Simulation summary

| crystal | space group | system | method | a [Å] | c-axis lattice parameter [Å] | density ρ [g/cm³] | ⟨dNN⟩ [Å] | shortest center-to-vertex distance in the W coordination polyhedron [Å] | longest W–X distance (X = first-shell neighbor) [Å] |
|---|---|---|---|---|---|---|---|---|---|
| TaNb2WC2 | P3m1 | -3% (0001) biaxial strain | GGA-PBE | 3.024 | 19.91 | 12.10 | 2.149 | 2.118 | 2.119 |